{"compound": "CoBC", "space_group": "P-6m2", "method": "GGA-PBE", "E_f [eV per atom]": 0.3}
{"compound": "Ba2ZrTaO6", "space_group": "P4/mmm", "method": "GGA-PBE", "B0 [GPa]": 162}